reaction Ru(cod)* + O* → Ru(cyclo[CCH2CH2CHCHCH2CH2CH])* + OH* on Ru(0001), cod: 1,5-cyclooctadiene
functional: optB88-vdW//rev-vdW-DF2
remark: this method puts whole depositions too far uphill
reaction energy with each species adsorbed separately: 0.34 eV

C6* chain scission to 2 CCC* on Rh(211), chain-C6: a chain of bare carbon atoms
functional: rev-vdW-DF2
remark: not checked against measurements
reaction energy with each species adsorbed separately: -0.05 eV

MoOBr2* dissociation to MoOBr* + Br* at the (111) surface of molybdenum
functional: RPBE//rev-vdW-DF2
remark: this method puts whole depositions too far uphill
reaction energy with each species adsorbed separately: -0.25 eV

reaction Al(acac)(CH3)* → Al(acac)* + CH3* on Al/Rh-terminated RhAl(110), acac: acetylacetonate
functional: rev-vdW-DF2
remark: this method puts whole depositions too far uphill
reaction energy with each species adsorbed separately: 0.30 eV

CH3CCHCCH2(a) → CH3CCHCCH(a) + H(a) on the Si-terminated (111) face of NiSi2
functional: r2SCAN+rVV10//rev-vdW-DF2
remark: not checked against measurements
reaction energy with each species adsorbed separately: 0.48 eV

the reaction NH* + O* → OH* + N* on Al-terminated γ-TiAl(110)
functional: rev-vdW-DF2
remark: not checked against measurements
reaction energy with each species adsorbed separately: 0.62 eV

*CH3C(CH3)NH → *CH3C(CH3)N + *H on the N/Ti-terminated TiN(100) facet
functional: rev-vdW-DF2
remark: not checked against measurements
reaction energy with each species adsorbed separately: 0.71 eV

reaction Ti(CH3C(CH2)CH3)(N(CH3)2)2Cl* → Ti(N(CH3)2)2Cl* + CH3C(CH2)CH3* on Al-terminated Al3Ti(110)
functional: rev-vdW-DF2
remark: this method puts whole depositions too far uphill
reaction energy with each species adsorbed separately: -0.38 eV

amorphous SiO2 surface with an OH density of 4.1 nm⁻², reaction O-H* + Ru(tmm)(CO)3 → O-Ru(CO)3(tmm·H)* (Ru(tmm)(CO)3 = tricarbonyl(trimethylenemethane)ruthenium) at a full inhibitor layer of (tert-butyl)(dimethylamino)dimethylsilane (bound by SiMe2(tBu)(NMe2) + H* → SiC6H15* + C2H7N; 2.1 per nm²), less one molecule per cell,, cell footprint 1.45 nm²
functional: ωB97M-V//r2SCAN+rVV10
remark: not checked against measurements; one patch of a glass that a learned potential made; the slab has a lower form
reaction energy before product desorption, relative to the separated reactants: -0.61 eV

reaction CHCCHCHC* → CCHCHC* + CH* on Mo/Si-terminated tetragonal MoSi2(110)
functional: r2SCAN+rVV10//rev-vdW-DF2
remark: not checked against measurements
reaction energy with each species adsorbed separately: -0.91 eV

bare W(110), reaction Hf(OiPr)4 → Hf(OiPr)3* + OiPr* (Hf(OiPr)4 = tetraisopropoxohafnium) at a full inhibitor layer of butanethiol (bound by BuSH → C4H9* + S* + ½ H2; 2.7 per nm²), 1.48 nm² cell
functional: optB88-vdW//r2SCAN+rVV10
remark: not checked against measurements; the inhibitors move aside, over an unknown barrier
reaction energy before product desorption, relative to the separated reactants: -1.43 eV

reaction Ir(CH2CHCHCH2)(Cp)* → Ir(cyclo[CCHCHCHCH])(CH2CHCHCH2)* + H* on Ir(111)
functional: RPBE//rev-vdW-DF2
remark: this method puts whole depositions too far uphill
reaction energy with each species adsorbed separately: -1.72 eV

amorphous HfO2 surface with an OH density of 6.7 nm⁻², reaction O-H* + Ru(tmm)(CO)3 → O-Ru(CO)3(tmm·H)* (Ru(tmm)(CO)3 = tricarbonyl(trimethylenemethane)ruthenium) at a full inhibitor layer of ethanol (bound by EtOH + OH* → C2H5O* + H2O; 5.9 per nm²), less one molecule per cell,, cell footprint 1.19 nm²
functional: rev-vdW-DF2//r2SCAN+rVV10
remark: not checked against measurements; one patch of a glass that a learned potential made
reaction energy before product desorption, relative to the separated reactants: 1.49 eV

the reaction WOCl2* → WCl2* + O* on Si-terminated tetragonal WSi2(112)
functional: optB88-vdW//rev-vdW-DF2
remark: this method puts whole depositions too far uphill; the surface itself rearranges
reaction energy with each species adsorbed separately: -0.60 eV

the reaction CH2C(O)O* → CH2CO* + O* on Cu(111)
functional: rev-vdW-DF2
remark: not checked against measurements
reaction energy with each species adsorbed separately: 1.06 eV

bare cubic TaN(100), distorted, reaction BuPO3H2 → O2P(OH)Bu* + H* (by O-H scission, with the H going to the surface's N; BuPO3H2 = butylphosphonic acid), cell footprint 1.54 nm²
functional: RPBE//r2SCAN+rVV10
remark: not checked against measurements; a structure isn't fully relaxed; its electronic state is in doubt; the ideal slab's distortion is peculiar to this cell
reaction energy before product desorption, relative to the separated reactants: -1.90 eV

bare (001) face of TiSi2 in the C54 structure (Strukturbericht notation), reaction [C2H6N]* + HfCl4 → Cl* + [C2H6N]HfCl3 at a full inhibitor layer of (dimethylamino)trimethylsilane (bound by SiMe3(NMe2) → SiC3H9* + C2H6N*; 1.3 per nm²), cell footprint 1.57 nm²
functional: r2SCAN+rVV10
remark: not checked against measurements; the slab has a lower form
E(separated products) − E(separated reactants): -0.50 eV

the reaction SiClN(CH3)2* → N(CH3)2* + SiCl* on Si-terminated TaSi2(10-12)
functional: r2SCAN+rVV10//rev-vdW-DF2
remark: not checked against measurements
reaction energy with each species adsorbed separately: -0.26 eV

Co (0001), bare, reaction C6H17N2Si* + H2 → SiMe2(NMe2)2 + H* at a full inhibitor layer of bis(dimethylamino)dimethylsilane (bound by SiMe2(NMe2)2 → SiC6H17N2* + ½ H2; 0.7 per nm²), cell footprint 1.47 nm²
functional: r2SCAN+rVV10
remark: this method missed its lab check on layers' densities and losses
reaction energy before product desorption, relative to the separated reactants: -0.99 eV
E(separated products) − E(separated reactants): 0.54 eV
E_des of the gaseous product: 1.53 eV

the reaction H2O* + Cl* → HCl* + OH* on Si-terminated IrSi(011) (axes b < a < c)
functional: rev-vdW-DF2
remark: not checked against measurements
reaction energy with each species adsorbed separately: 0.51 eV

amorphous Al2O3 surface with an OH density of 7.2 nm⁻², reaction O-H* + butanal → O-(butanal·H)*, cell footprint 1.11 nm²
functional: HSE06-D3(BJ)//r2SCAN+rVV10
remark: not checked against measurements; includes a surface proton's move; one patch of a glass that a learned potential made; other bonds change too; the slab has a lower form
reaction energy before product desorption, relative to the separated reactants: -0.39 eV

reaction AlCpCl* → Al(Cp)* + Cl* on Al/Ni-terminated NiAl(110)
functional: r2SCAN+rVV10//rev-vdW-DF2
remark: this method puts whole depositions too far uphill
reaction energy with each species adsorbed separately: -0.13 eV

reaction Mo(cyclo[CCHCHCHCHCH])(C6H6)* → Mo(C6H6)* + cyclo[CCHCHCHCHCH]* on Mo/N-terminated β-Mo2N(001)
functional: rev-vdW-DF2
remark: this method puts whole depositions too far uphill
reaction energy with each species adsorbed separately: 0.69 eV

the reaction CH2N* → HCN* + H* on Si-terminated MnP-type RhSi(011) (axes b < a < c)
functional: rev-vdW-DF2
remark: not checked against measurements
reaction energy with each species adsorbed separately: 0.30 eV